Compound & Space group & Method & Volume [A^3/atom] \\
\hline
Hf2VN3 & Immm & DFT-r2SCAN & 11 \\